Simulation summary

SnS2 (Fd-3m) was studied in r2SCAN+rVV10, where its total magnetic moment per atom equals 0.00 μB per atom.

LiOH (P4/nmm) was studied in the Bethe-Salpeter equation (on r2SCAN's bands), where its lowest singlet exciton binding energy from the Bethe–Salpeter equation equals 1.521 eV, its energy of the first bright exciton relative to the lowest singlet exciton equals 0.000 meV, its energy of the first non-dark singlet exciton relative to the lowest singlet equals 0.000 meV, its total oscillator strength f_tot of the first bright exciton equals 4.82 per nm³, its lowest bright exciton oscillator strength for optimally polarised light equals 7.2 per nm³ and its exciton singlet–triplet splitting equals 272.7 meV.

Within r²SCAN, GaYO3 (P6_3/mmc, No. 194) is found to have an ion-clamped dielectric constant of 3.90, a frequency of the softest optical mode at the Brillouin-zone center of 105 cm⁻¹, a highest Γ-point phonon frequency including LO–TO splitting of 732 cm⁻¹ and a mean wavenumber of the polar vibrational modes of 156 cm⁻¹.

NiSrNa3Ge (P4/nmm, No. 129) was studied in r²SCAN, where its total solar absorptance of a smooth, flat surface equals 25 %, its −ε′/ε″ (633 nm) equals 2.16, its optical reflectivity at a wavelength of 633 nm equals 76 %, its light transmittance τ_v of a layer of thickness 10 nm under daylight illumination equals 67 %, its reflectivity difference ΔR between polarisations at λ = 633 nm equals 14 points and its average interband ε_2 from 800 to 2500 nm equals 26.0.

Within r2SCAN, from the optical spectrum, SrMgPd (Pnma) is found to have an intraband plasma energy ħω_p of 3.98 eV.

Within the Wannier-Mott model (on r2SCAN's masses and permittivity), Sr3NbSb3O (Pnma) is found to have an exciton binding energy in the hydrogenic Wannier model of 0.062 eV and a Wannier exciton Bohr radius a_X of 13.7 Å.

Within r²SCAN, C14 Laves phase Zn2Mg is found to have a spectral bandwidth of optical hyperbolicity of 0.00 eV, a chroma C* of 1, a lightness in CIE L*a*b* colour space of 91, an a* of 0.00, a CIELAB yellow-blue coordinate b* of -1 and a lowest plasma energy ħω_p over all polarisations of 5.34 eV.

Within a learned potential, harmonic, on a structure that the potential relaxed and DFT didn't, GaIr5Sc2Si2 (P4/mbm, No. 127) (element: Sc) is found to have a MLIP-predicted lowest ω_opt(Γ) (< 0 if imaginary) of 83 cm⁻¹, an ω_max(Γ) (MLIP, no LO-TO splitting) of 478 cm⁻¹, a lowest phonon frequency at cell-doubling wavevectors from a machine-learning potential (negative if imaginary) of 22 cm⁻¹, a frequency of the most unstable phonon mode with a machine-learned interatomic potential (negative, or 0 if all modes are stable) of 0 cm⁻¹, a highest phonon frequency from a machine-learned interatomic potential of 526 cm⁻¹ and an average phonon frequency from a machine-learning interatomic potential of 200 cm⁻¹.

In2RhLi (Fm-3m, No. 225) was studied in r2SCAN+rVV10, where its mass density equals 8.46 g/cm³, its energy above the lowest-energy combination of other phases equals -26 meV per atom, its cohesive energy equals 3.68 eV atom⁻¹ and its DOS at E_F equals 0.34 per eV per atom.

ZrGeO4 (I41/a) was studied in r²SCAN, where its static ε_r equals 17.1.

BaMgAsH (P3m1) was studied in r²SCAN, where its ε_∞ (r2SCAN) equals 7.18.

Within r²SCAN, Ba2AgPH2 (P63/mmc) is found to have an E_f of -0.74 eV atom⁻¹.